Calculated properties

* γ-triphosphorus pentanitride, -3% uniaxial strain along [100]: PBEsol calculated smallest direct gap 3.150 eV
* BaMg2Cu2 (I4/mmm): r²SCAN+SOC calculated band gap 0.0 eV
* Ag2SiTe3 (Cmc21): r2SCAN lattice constant a 13.19 Å, lattice constant b 7.689 Å, lattice constant c 7.217 Å, density 5.687 g/cm³, mean distance to the nearest neighbour 2.596 Å
* ordered In0.25Al0.75P0.75As0.25 (Pmm2): r2SCAN (remark: without LO-TO splitting) highest zone-center phonon frequency 450 cm-1
* Rb2PdAsP (P21/m): optB88-vdW (remark: doubtful: it includes the strain energy of another functional's geometry) formation energy -0.6 eV/atom
* Al6N5P (P31m), -2.4% biaxial strain in the (0001) plane: r2SCAN energy relative to the unstrained cell 18.48 meV/atom, mean in-plane stress, positive in tension -10.82 GPa
* manganese zinc selenide (MnZn3Se4) (P-42m): HISS calculated band gap 2.9 eV
* CoAuIn4 intermetallic (P4/mmm): r2SCAN (remark: without LO-TO splitting) highest zone-center phonon frequency 194 cm-1
* ordered AlSiAs0.25P0.75 (Cm): HSE06 (remark: doubtful: it includes the strain energy of another functional's geometry) energy of mixing from AlSiP and AlSiAs in the P3m1 structure 0.462 meV/atom
* TiAu5 (Cmmm), at 15 GPa: r2SCAN lattice constant a 4.079 Å, lattice constant b 12.11 Å, lattice constant c 3.881 Å, density 17.89 g/cm³, mean distance to the nearest neighbour 2.766 Å, shortest distance from Ti to its first shell of neighbours 2.763 Å
* zirconium vanadium nitride (Zr3V3N4) (R32): HSE06 (remark: without LO-TO splitting) highest zone-center phonon frequency 673 cm-1
* Hf2Co (I4/mcm): PBEsol density of states within about 0.2 eV of the Fermi level 1.054 states/eV per atom, shear modulus (Hill average) 33.00 GPa, Young's modulus (Hill average) 91.92 GPa, elastic constant C11 197.1 GPa, elastic constant C12 174.8 GPa, elastic constant C13 83.92 GPa
* dysprosium iridium silicide (DyIrSi3) (I4mm): r2SCAN (remark: doubtful: the cells may be in different spin or electronic states, so their differences needn't come from the stated change) density of states within about 0.2 eV of the Fermi level 1.280 states/eV per atom, spin polarisation near the Fermi level -81.50 %, largest spin moment on one atom 4.531 μB; vs experimental value: ordered moment 8.7 μB (for Dy, average moment, incommensurate modulated structure, 161Dy Mossbauer)
* A15 V3Al, +1.5% uniaxial strain along [110], other dimensions held: LDA calculated band gap 0.0 eV; vs experimental value: unstrained V3Al (A15, Pm-3n): band gap 0 eV (a metal, no gap)
* Ba2LaPt3Sn3 intermetallic (R32): PBEsol volume 27 Å³/atom
* Zr3Sc3Ru2Au4 intermetallic (I4/mmm): HISS density of states within about 0.4 eV of the Fermi level 0.411 states/eV per atom
* ordered ZnS0.5Se0.5 (P3m1): PBEsol on HSE06 bands with spin–orbit coupling electron mobility at 300 K (mean over directions) 470.9 cm²/(V s), electron mobility at 300 K (in the basal plane) 460.6 cm²/(V s), electron mobility at 300 K (along c) 491.4 cm²/(V s), hole mobility at 300 K (mean over directions) 69.68 cm²/(V s), hole mobility at 300 K (in the basal plane) 91.78 cm²/(V s), hole mobility at 300 K (along c) 25.48 cm²/(V s)
* scandium silver selenide (ScAgSe2) (P-3m1), at 3 GPa: PBE0 calculated band gap 1.9 eV
* NiAs-type titanium monosulfide, -3.6% uniaxial strain along [1-100], other dimensions held: HSE06 (remark: without LO-TO splitting) highest zone-center phonon frequency 373 cm-1
* potassium indium oxide (KInO2) (P63/mmc): B1WC calculated band gap 3.5 eV
* V2Ni3Pd intermetallic (Pmm2): HSE06 calculated band gap 0.0 eV
* MgScAgNi intermetallic (F-43m), on the lattice of MgScPdNi: r2SCAN mean distance to the nearest neighbour 2.739 Å, mean distance from the Ag site to its 8 nearest neighbours 2.739 Å
* YScAu2Ge2 (P3m1), +0.8% biaxial strain in the (0001) plane: r2SCAN strain normal to the (0001) plane -0.671 %
* ordered Mg0.5Zn0.5SnSb2 (I-4), at 4.5 GPa: PBEsol (remark: without LO-TO splitting) highest zone-center phonon frequency 308 cm-1